First-principles data

HSE06 on r2SCAN+rVV10 geometries gives wurtzite AlN with 4.17% Zn and 4.17% Ge on the cation sublattice (stress-free, one quasi-random Al44Zn2Ge2N48 cell, uniform polarization reversal through the layered hexagonal structure) (remark: not checked against measurements) an energy barrier to polarisation reversal, ΔEb of 252.9 meV per formula unit.
HSE06 on r2SCAN+rVV10 geometries predicts that sulfur-substituted ZnO in the wurtzite structure at an anion-site concentration of 2.08% (stress-free, Zn48O47S cell, uniform polarization reversal through the layered hexagonal structure) (remark: not checked against measurements) has an energy barrier to polarisation reversal, ΔEb of 138.7 meV per formula unit.
r2SCAN+rVV10 predicts that Mg/Nb co-substituted Pca2₁ HfO2 (Mg on 3.12% of cation sites, Nb on 6.25% of cation sites) (stress-free, one quasi-random Hf29Nb2MgO64 cell, uniform polarization reversal with the polar and spacer layers swapping roles) (remark: not checked against measurements; another path to the same state is lower) has an energy barrier to polarisation reversal, ΔEb of 79.6 meV per formula unit.
LDA predicts that Al,H-codoped polar orthorhombic HfO2 (Pca2₁) with Al on 3.12% of cation sites and H on 1.56% of anion sites (stress-free, one quasi-random Hf31AlO63H cell, uniform polarization reversal through the tetragonal structure) (remark: not checked against measurements; the tetragonal structure is distorted) has an energy barrier to polarisation reversal, ΔEb of 77.4 meV per formula unit, an energy difference between the reversed and initial states at fixed dopant positions of 15.6 meV per formula unit and a ferroelectric polarization Ps along c, half of the total reversal 2P_s of 55.2 μC/cm2.
r2SCAN gives wurtzite AlN with 25% Sr and 25% Sn on the cation sublattice (stress-free, one quasi-random Al24Sr12Sn12N48 cell, lowest unconstrained path found for polarization reversal in 48 formula units) (remark: not checked against measurements) an energy barrier to polarisation reversal, ΔEb of 39.2 meV per formula unit.
PBEsol predicts that ZrO2:Ti (Pca2₁, Ti on 12.5% of cation sites) ((111) film at 0% biaxial strain, one quasi-random Zr28Ti4O64 cell, uniform polarization reversal with the polar and spacer layers swapping roles) (remark: not checked against measurements) has an energy barrier to polarisation reversal, ΔEb of 34.7 meV per formula unit, an energy difference between the reversed and initial states at fixed dopant positions of -0.3 meV per formula unit and a ferroelectric polarization Ps along c, half of the total reversal 2P_s of 52.3 μC/cm2.
HSE06 on r2SCAN+rVV10 geometries gives wurtzite GaN with Li on 4.17% of the cation sites and Si on 8.33% of the cation sites (stress-free, one quasi-random Ga42Si4Li2N48 cell, lowest unconstrained path found for polarization reversal in 48 formula units) (remark: not checked against measurements) an energy barrier to polarisation reversal, ΔEb of 102.3 meV per formula unit.
HSE06 on r2SCAN+rVV10 geometries gives polar orthorhombic (Pca21) HfO2 with Sc on 6.25% of the cation sites and compensating vacancies on 1.56% of the O sites ((111) film at +2% biaxial strain, one quasi-random Hf30Sc2O63 cell, lowest unconstrained path found for polarization reversal in 32 formula units) (remark: not checked against measurements; the path passes a structure below both polar states) an energy barrier to polarisation reversal, ΔEb of 29.2 meV per formula unit.
PBEsol predicts that polar orthorhombic (Pca21) ZrO2 with Lu on 6.25% of the cation sites and compensating vacancies on 1.56% of the O sites ((001) film at +2% biaxial strain, one quasi-random Zr30Lu2O63 cell, lowest unconstrained path found for polarization reversal in 32 formula units) (remark: not checked against measurements; the path passes a structure below both polar states) has an energy barrier to polarisation reversal, ΔEb of 10.9 meV per formula unit.
r2SCAN+rVV10 predicts that wurtzite GaN with 2.08% Li and 4.17% Hf on the cation sublattice (stress-free, one quasi-random Ga45Hf2LiN48 cell, uniform polarization reversal through the layered hexagonal structure) (remark: not checked against measurements) has an energy barrier to polarisation reversal, ΔEb of 414.1 meV per formula unit, an energy difference between the reversed and initial states at fixed dopant positions of -1.1 meV per formula unit and a ferroelectric polarization Ps along c, half of the total reversal 2P_s of 131.7 μC/cm2.
r2SCAN predicts that wurtzite AlN with Mg on 8.33% of the cation sites and Hf on 8.33% of the cation sites ((0001) film at -2% biaxial strain, one quasi-random Al40Mg4Hf4N48 cell, lowest unconstrained path found for polarization reversal in 48 formula units) (remark: not checked against measurements) has an energy barrier to polarisation reversal, ΔEb of 89.8 meV per formula unit.
r2SCAN+rVV10 predicts that ZnO (wurtzite), Be content 8.33% of cation sites ((0001) film at +3% biaxial strain, one quasi-random Zn44Be4O48 cell, lowest unconstrained path found for polarization reversal in 48 formula units) (remark: not checked against measurements) has an energy barrier to polarisation reversal, ΔEb of 48.8 meV per formula unit.